We ran ωB97M-V/SMD//B3LYP-D4 on the aqueous oxidation of the Si-Si bond of SiH3-SiH3 (a cluster model of silicon) by Br2 (3 further explicit waters, etchant at 1 mol/L, one-step oxidation) (remark: this method missed its lab check) and found that its gas-phase ΔE$_{el}$ part of the activation Gibbs energy at 25 °C is 46.8 kJ/mol, its implicit solvation contribution to the free energy barrier at 25 °C is -0.4 kJ/mol, its ΔZPE term of the free-energy barrier ΔG‡ at 25 °C is 1.2 kJ/mol, its thermal correction to ΔH‡ at 25 °C (ZPE not included) is 2.3 kJ/mol and its entropic component of the activation free energy (−TΔS, 25 °C) is 41.0 kJ/mol.